Compound	Case	Theory	Greatest force pulling the Cl back [eV/Å]	Rise of the Cl at the greatest force [Å]	Angle of its flight from the normal (as the Cl comes clear) [degrees]	Kinetic energy of its lateral motion (as the Cl comes clear) [eV]	Kinetic energy of the slab (as the Cl comes clear) [eV]	Largest displacement in the slab (as the Cl comes clear) [Å]
initially adsorbate-free Cu(111) slab with Cl added at an areal density of 4.6 nm⁻²	recoil ejection of Cl from the surface, one trajectory with 3.74 eV imparted along the outward normal to the topmost atom, Cl, held to the surface by 3 Cl-Cu bonds, 0.66 nm² surface cell at 0 K	r²SCAN molecular dynamics	1.84	0.76	1	0.00	0.07	0.14